Calculated properties

aqueous cleavage of the Hf-N bond of Hf(NH2)3-NHHf(NH2)3 (a cluster model of a nitrogen-rich nitride of Hf) by HF2⁻, explicit solvation by 3 further H2O, 1 mol dm⁻³ etchant, mechanism in which the metal first coordinates the new ligand by r2SCAN-D4/SMD//B3LYP-D4 (remark: this method missed its lab check; includes the metal's uptake of water; the metal may hold too few waters; forms with a further bridge, which can be much lower, were left out) => Gibbs free energy of the second transition state (H transfer) relative to the separated reactants at 25 °C -388.8 kJ/mol, ΔG(TS3, Hf–F formation) vs. separated reactants at 25 °C -361.6 kJ/mol
attack by H2O2, with retention of its O–O bond, that ruptures the Hf–O bond of a Hf(OH)F2-OHf(OH)3 cluster representing HfO2 in aqueous medium, explicit solvation by 3 further H2O, 1 mol dm⁻³ etchant, mechanism in which the metal first coordinates the new ligand by ωB97M-V/SMD//B3LYP-D4 (remark: this method missed its lab check; in ωB97M-V/SMD it lies below a neighboring minimum, so is no barrier from that side; includes the metal's uptake of water; the metal may hold too few waters; forms with a further bridge, which can be much lower, were left out) => Gibbs free energy of the second transition state (H transfer) relative to the separated reactants at 25 °C -115.4 kJ/mol
the aqueous cleavage of the Si-O bond of Si(OH)2-O in the ring Si(OH)2O(Si(OH)2O) (a cluster model of strained SiO2) by HF with H3O⁺, 3 further explicit waters, etchant at 1 mol/L, its parts already together, associative path by PBE0-D3(BJ)/SMD//B3LYP-D4 (remark: this method missed its lab check; no saddle was found, so a constrained structure stands in for it; in ωB97M-V/SMD it lies below a neighboring minimum, so is no barrier from that side) => ΔG‡(TS2) with respect to the separated reactants for Si–O bond scission at 25 °C -11.4 kJ/mol
aqueous hydrolysis of the Si–N bond in the silicon nitride cluster model Si(NHSiH3)2(OH)–NHSiH3, assisted by acetic acid, microsolvated by 3 extra waters, 1 mol/L etchant, associative route by ωB97M-V/SMD//B3LYP-D4 (remark: this method missed its lab check; in ωB97M-V/SMD it lies below a neighboring minimum, so is no barrier from that side) => ΔG‡(TS2) with respect to the separated reactants for Si–N bond scission at 25 °C 24.5 kJ/mol
the aqueous cleavage of the Si-Ge bond of SiH2(GeH3)-GeH3 (a cluster model of SiGe) by HF, 4 further explicit waters, etchant at 1 mol/L, associative path by r2SCAN-D4/SMD//B3LYP-D4 (remark: this method missed its lab check; in ωB97M-V/SMD it lies below a neighboring minimum, so is no barrier from that side) => ΔG‡(TS2) with respect to the separated reactants for Si–Ge bond scission at 25 °C 88.9 kJ/mol, TS3 free energy referenced to the free reactants (H transfer, 25 °C) 84.9 kJ/mol
aqueous Si-N bond-breaking etch reaction between two HF molecules and the SiH(OH)2-NHSiH3 cluster model of SiN_x, 1 M pre-complexed etchant, +3 explicit H2O, associative route by LC-ωPBE-D3(BJ)/SMD//B3LYP-D4 (remark: this method missed its lab check; in ωB97M-V/SMD it lies below a neighboring minimum, so is no barrier from that side) => ΔG‡(TS2) with respect to the separated reactants for Si–N bond scission at 25 °C -8.1 kJ/mol
HO2⁻ cleavage of the Si–N bond in Si(NHSiH3)F2–NHSiH3 (Si3N4 cluster model) in aqueous solution, without O–O bond scission, microsolvated by 3 extra waters, 1 mol/L etchant, associative route by r2SCAN-D4/SMD//B3LYP-D4 (remark: this method missed its lab check; in ωB97M-V/SMD it lies below a neighboring minimum, so is no barrier from that side) => Gibbs free energy of the second transition state (H transfer) relative to the separated reactants at 25 °C -11.5 kJ/mol
aqueous cleavage of the Si-Ge bond of SiH-Ge at a corner of a ten-atom cage cut from silicon and capped with H, as on a (111) face, with Si elsewhere (a cluster model of SiGe) by water, +3 explicit H2O, pure H2O, associative by PBE0-D3(BJ)/SMD//B3LYP-D4 (remark: this method missed its lab check; no saddle was found, so a constrained structure stands in for it) => ΔG‡(TS2) with respect to the separated reactants for Si–Ge bond scission at 25 °C 124.9 kJ/mol
hydrolytic Si–N scission mediated by aqueous H2SO4 in a Si(NH2)3-N(SiH3)2 cluster representing silicon nitride, 1 M pre-complexed etchant, +3 explicit H2O, associative route by ωB97M-V/C-PCM//B3LYP-D4 (remark: this method missed its lab check; in ωB97M-V/SMD it lies below a neighboring minimum, so is no barrier from that side) => Gibbs free energy of the second transition state (H transfer) relative to the separated reactants at 25 °C -50.2 kJ/mol
oxidation by aqueous HO2⁻ of the Si–H bond in silicon modeled as a SiH(SiH3)2–H cluster, with 2 extra water molecules treated explicitly, 1 mol L⁻¹ etchant, oxidation via a multistep mechanism by ωB97M-V/SMD//B3LYP-D4 (remark: this method missed its lab check; probably too high, as this functional overestimates saddles with a long O-O bond) => ΔG(TS2) vs. separated reactants (O–H formation, Si–H and O–O scission, H transfer, 25 °C) 87.5 kJ/mol
aqueous etching of the B–O linkage of the cluster BF2-OSi(OH)3, modelling borosilicate glass, by HF in combination with HCl, 1 M pre-complexed etchant, +3 explicit H2O, associative route by ωB97M-V/C-PCM//B3LYP-D4 (remark: this method missed its lab check; in ωB97M-V/SMD it lies below a neighboring minimum, so is no barrier from that side) => Gibbs free energy of the second transition state (H transfer) relative to the separated reactants at 25 °C -22.8 kJ/mol
cleavage of the Si–O bond in Si(OH)3-OH by aqueous HF2⁻, microsolvated by 4 extra waters, 1 mol/L etchant, associative route by ωB97M-V/SMD//B3LYP-D4 (remark: this method missed its lab check; in ωB97M-V/SMD it lies below a neighboring minimum, so is no barrier from that side) => Gibbs free energy of the second transition state (H transfer) relative to the separated reactants at 25 °C 28.5 kJ/mol
aqueous cleavage of the Si-O bond of SiH(SiH3)2-OH (a cluster model of silicon) by water (helped by H3PO4), microsolvated by 3 extra waters, 1 mol/L etchant, associative route by ωB97M-V/SMD//B3LYP-D4 (remark: this method missed its lab check; in ωB97M-V/SMD it lies below a neighboring minimum, so is no barrier from that side) => free energy of the second transition state (Si–O bond breaking and hydrogen transfer) with respect to the isolated reactants at 25 °C 58.3 kJ/mol
rupture of the Hf–O linkage of HfF3–OSi(OH)3 (a molecular model of hafnium silicate) on reaction with HF in water, explicit solvation by 3 further H2O, 1 mol dm⁻³ etchant, mechanism in which the metal first coordinates the new ligand by LC-ωPBE-D3(BJ)/SMD//B3LYP-D4 (remark: this method missed its lab check; in ωB97M-V/SMD it lies below a neighboring minimum, so is no barrier from that side; includes the metal's uptake of water; the metal may hold too few waters; forms with a further bridge, which can be much lower, were left out) => Gibbs free energy of the second transition state (H transfer) relative to the separated reactants at 25 °C -84.6 kJ/mol
neutral aqueous hydrolysis of SiF3–OSiH3 (a cluster mimicking SiO2) at the Si–O bond, +4 explicit H2O, pure H2O, associative by r2SCAN-D4/SMD//B3LYP-D4 (remark: this method missed its lab check; in ωB97M-V/SMD it lies below a neighboring minimum, so is no barrier from that side) => Gibbs free energy of the second transition state (H transfer) relative to the separated reactants at 25 °C -2.1 kJ/mol
hydrolytic Si–N scission mediated by aqueous H3PO4 in a Si(OH)3-NHSiF3 cluster representing silicon nitride, microsolvated by 3 extra waters, 1 mol/L etchant, associative route by r2SCAN-D4/SMD//B3LYP-D4 (remark: this method missed its lab check; in ωB97M-V/SMD it lies below a neighboring minimum, so is no barrier from that side) => Gibbs free energy of the second transition state (H transfer) relative to the separated reactants at 25 °C 39.4 kJ/mol, free energy at 25 °C of the third activated complex (cleavage of the Si-N bond) with the separated reactants taken as zero 38.3 kJ/mol
reaction of HF with Ge(OH)3–OGe(OH)3 (model compound for GeO2) that cleaves the Ge–O linkage in aqueous solution, 1 explicit waters beyond the reactants, c(etchant) = 1 mol/L, associative by PBE0-D3(BJ)/SMD//B3LYP-D4 (remark: this method missed its lab check; in ωB97M-V/SMD it lies below a neighboring minimum, so is no barrier from that side) => Gibbs free energy of the second transition state (H transfer) relative to the separated reactants at 25 °C 16.5 kJ/mol
ethylenediamine-assisted hydrolysis of the Si–O bond in Si(OSiH3)3-OH (SiO2 cluster model) in aqueous solution, microsolvated by 3 extra waters, 1 mol/L etchant, associative route by ωB97M-V/C-PCM//B3LYP-D4 (remark: this method missed its lab check; in ωB97M-V/SMD it lies below a neighboring minimum, so is no barrier from that side) => Gibbs free energy of the second transition state (H transfer) relative to the separated reactants at 25 °C 34.4 kJ/mol
reaction of H3PO4 with Si(OH)F2–OSiH3 (model compound for SiO2) that cleaves the Si–O linkage in aqueous solution, microsolvated by 4 extra waters, 1 mol/L etchant, associative route by ωB97M-V/C-PCM//B3LYP-D4 (remark: this method missed its lab check; in ωB97M-V/SMD it lies below a neighboring minimum, so is no barrier from that side) => Gibbs free energy of the second transition state (H transfer) relative to the separated reactants at 25 °C 43.4 kJ/mol
wet-etch step in which aqueous HF2⁻ breaks the Y-O bond of the Y2O3 cluster model YCl2(H2O)-OY(OH)2(H2O), explicit solvation by 3 further H2O, 1 mol dm⁻³ etchant, mechanism in which the metal first coordinates the new ligand by LC-ωPBE-D3(BJ)/SMD//B3LYP-D4 (remark: this method missed its lab check; includes the metal's uptake of water; the metal may hold too few waters; forms with a further bridge, which can be much lower, were left out) => ΔG of TS2 vs. separated reactants (Y–F formation, 25 °C) -112.5 kJ/mol
Ti-N scission by HCl at an oxidized Ti nitride surface (aqueous, cluster model Ti(OH)3-NHTi(OH)3), reactants plus 3 explicit H2O, preformed etchant complex conc. 1 M, incoming group attaches to the metal first by PBE0-D3(BJ)/SMD//B3LYP-D4 (remark: this method missed its lab check; no saddle was found, so a constrained structure stands in for it; includes the metal's uptake of water; the metal may hold too few waters; forms with a further bridge, which can be much lower, were left out) => ΔG‡(TS2) with respect to the separated reactants for Ti–N bond scission at 25 °C -28.2 kJ/mol
the aqueous cleavage of the Zn-O bond of Zn(OH)(H2O)2-OZn(OH)(H2O)2 (a cluster model of an oxide of In, Ga, Zn or Sn, such as IGZO or ITO) by H2PO4⁻, 3 further explicit waters, etchant at 1 mol/L, a path on which the metal first binds the new group by ωB97M-V/C-PCM//B3LYP-D4 (remark: this method missed its lab check; in ωB97M-V/SMD it lies below a neighboring minimum, so is no barrier from that side; includes the metal's uptake of water; the metal may hold too few waters; forms with a further bridge, which can be much lower, were left out) => Gibbs free energy of the second transition state (H transfer) relative to the separated reactants at 25 °C -33.0 kJ/mol
GeF3-OSi(OH)3 + OH⁻ reaction in water (Ge–O bond breaking, Ge silicate cluster model), microsolvated by 3 extra waters, 1 mol/L etchant, associative route by ωB97M-V/SMD//B3LYP-D4 (remark: this method missed its lab check; in ωB97M-V/SMD it lies below a neighboring minimum, so is no barrier from that side) => free energy of the second transition state (2 hydrogen transfers) with respect to the isolated reactants at 25 °C -66.5 kJ/mol, G(TS4) − G(separated reactants) at 25 °C (TS4 involving 2 H transfers) -98.8 kJ/mol, Gibbs free energy of TS5 (H transfer) relative to the separated reactants at 25 °C -103.8 kJ/mol
aqueous cleavage of the Si-C bond of SiF3-C≡CH (a cluster model of a low-k film, as made or after a plasma) by water, +3 explicit H2O, pure H2O, associative by LC-ωPBE-D3(BJ)/SMD//B3LYP-D4 (remark: this method missed its lab check; in ωB97M-V/SMD it lies below a neighboring minimum, so is no barrier from that side) => Gibbs free energy of the second transition state (H transfer) relative to the separated reactants at 25 °C -3.0 kJ/mol